Formula	Space group	System	Method	Result
LaAl3 (lanthanum trialuminide)	R-3m	-	WC	DOS near EF (about ±0.4 eV) 0.571 states/eV per atom
Mg4NiRh	P2/m	-	r2SCAN	DOS near EF (about ±0.4 eV) 0.369 states/eV per atom; ω_max(Γ) of the simulation cell 333.0 cm-1; energy of mixing ΔE_mix (reference states: Mg2Rh and Mg2Ni, both in space group I4/mmm) -3.404 meV per atom
Sc8Si5C	I-4	-	MS-PBEl	DOS near EF (about ±0.4 eV) 0.414 states/eV per atom
Mg3Y6Cu2Ni	Cmmm	+1% biaxial strain in (010), no Poisson relaxation	vdW-DF3-opt2	DOS near EF (about ±0.4 eV) 0.865 states/eV per atom
Ta8AlGaGe2	P422	+2.4% biaxial strain in the (001) plane	AM05	DOS near EF (about ±0.4 eV) 0.628 states/eV per atom
PdCu	R-3m	-	PBEsol	DOS near EF (about ±0.4 eV) 0.575 states/eV per atom; polycrystalline shear modulus in the Voigt-Reuss-Hill approximation 70.81 GPa; VRH Young's modulus 188.4 GPa; ω_max(Γ) of the simulation cell 254.1 cm-1; total energy with respect to the CsCl structure type 25.18 meV per atom; Hill-averaged Poisson ratio 0.331
Mn2FeCoAs8	C2/m	-	PBEsol	DOS near EF (about ±0.4 eV) 0.469 states/eV per atom; spin polarisation of the electronic states near the Fermi level -45.97 %; polycrystalline shear modulus in the Voigt-Reuss-Hill approximation 102.9 GPa; VRH Young's modulus 248.5 GPa; ω_max(Γ) of the simulation cell 346.1 cm-1; maximum local spin moment 0.916 μ_B
TaPt2S3Se3	Cm	-	HSE06+D3(BJ)	DOS near EF (about ±0.4 eV) 0.314 states/eV per atom
TiTe (titanium monotelluride)	Pnma	-	PBEsol	DOS near EF (about ±0.4 eV) 0.736 states/eV per atom; ω_max(Γ) of the simulation cell 258.4 cm-1
Ba3NbSn2O9	P-3m1	-	PBEsol	DOS near EF (about ±0.4 eV) 0.210 states/eV per atom
Ti2VC2Si	P-6m2	-	HSE06	DOS near EF (about ±0.4 eV) 0.317 states/eV per atom
LaAuZn2Ga	F222	-	AM05	DOS near EF (about ±0.4 eV) 0.614 states/eV per atom
Ge3As4	I-43d	in the unit cell of Zr3As4	SG4	DOS near EF (about ±0.4 eV) 0.491 states/eV per atom
CdCu2O3	Pmmn	-	r2SCAN	DOS near EF (about ±0.4 eV) 0.284 states/eV per atom; ω_max(Γ) of the simulation cell 580.6 cm-1
BaCdCu2O4	Cmmm	-	PBEsol	DOS near EF (about ±0.4 eV) 0.342 states/eV per atom; polycrystalline shear modulus in the Voigt-Reuss-Hill approximation 31.73 GPa; VRH Young's modulus 83.65 GPa; ω_max(Γ) of the simulation cell 556.4 cm-1; Hill-averaged Poisson ratio 0.318; polycrystalline longitudinal sound velocity 4.509 km/s
Zr4Sc2C3	C2/m	-	HSE06	DOS near EF (about ±0.4 eV) 0.443 states/eV per atom; ω_max(Γ) of the simulation cell 587.2 cm-1; energy of mixing ΔE_mix (reference states: Sc2C and Zr2C, both in space group R-3m) 11.12 meV per atom
Ti3As4	Pnma	-	r2SCAN	DOS near EF (about ±0.4 eV) 0.513 states/eV per atom
TiIrRh2	P4/mmm	-	WC	DOS near EF (about ±0.4 eV) 0.848 states/eV per atom
ordered ScAgAl0.5Ga0.5	Amm2	-	optPBE-vdW	DOS near EF (about ±0.4 eV) 0.691 states/eV per atom
ordered ZrTaSi0.5Ge0.5	Cmcm	-	LDA	DOS near EF (about ±0.4 eV) 0.526 states/eV per atom
AuF2 (gold difluoride)	Cmce	-	PBEsol+SOC	DOS near EF (about ±0.4 eV) 0.391 states/eV per atom
TiMoCN	P31m	-	AM05	DOS near EF (about ±0.4 eV) 0.459 states/eV per atom
HfMo3Se2Te6	P3m1	-	TPSS	DOS near EF (about ±0.4 eV) 0.263 states/eV per atom
Cr8Al3C	P422	-	LDA	DOS near EF (about ±0.4 eV) 0.971 states/eV per atom